Calculations on the reaction cyclo[CH2CH2CHCHCH]* → CpH* + H* on Si-terminated PtSi(011) (axes b < a < c) with rev-vdW-DF2 (remark: not checked against measurements) yield a reaction energy E$_{rxn}$, non-interacting separate adsorbates of -0.36 eV.
With RPBE ΔSCF on r²SCAN+rVV10 geometries, we obtain for a surface Ti atom (bonded to 3 O, and to O of the adsorbate; 0.6 Å above the adsorbate-free surface's top heavy atom) beside adsorbed atomic O on (111) surface of TiN with a full oxygen overlayer where the next nitrogen layer would lie and hydrogen on every third oxygen atom (surface coverage 1.08 nm⁻²) (remark: its lab check passed, but had no case like this; an idealized termination; its calibration, in a metal, may not carry over; a bond of the surface opens) a Ti 2p3/2 core-level binding energy relative to E$_F$ (calibrated against one experimental peak) of 455.98 eV.
Calculations on the gas-phase dissociative electron attachment e⁻ + PBr3 → PBr2 + Br⁻ with B2GP-PLYP-D3(BJ)//ωB97X-D3(BJ) (remark: not checked against measurements) yield a thermochemical threshold E$_{th}$(0 K) of -0.71 eV.
Calculations on the reaction O-HfBr3* + H2O → O-HfBr2(OH)* + HBr (co-reactant's ligand exchange; following O-H* + HfBr4 → O-HfBr3* + HBr; the grafted Hf is bonded to two O and one OH of the surface) on hydroxylated monoclinic HfO2(-111), with 2.3 terminal OH and 2.3 bridging OH per nm² (1.31 nm² cell) with r²SCAN+rVV10 (remark: this method missed its lab check on barriers; a higher saddle may lie on the way; a lower path may exist; other bonds change too; the barrier may be largely the molecule's release from another site) yield an E$_a$ (relative to the adsorbed state) of 1.65 eV, a transition-state energy relative to the separated reactants of -0.09 eV, a ΔE‡_rev (referenced to an intermediate) of 0.66 eV and an overall activation energy, largest rise from any state to a later one, with desorption included of 1.95 eV.